At the HSE06 level, Sn4SSeTe2 (R3m) (+3.6% biaxial strain in the (11-20) plane, other dimensions held) (remark: doubtful: the cells may differ in a second way, such as a distortion that only some of them made, so their differences needn't come from the stated change) shows a calculated electronic band gap of 0.49 eV.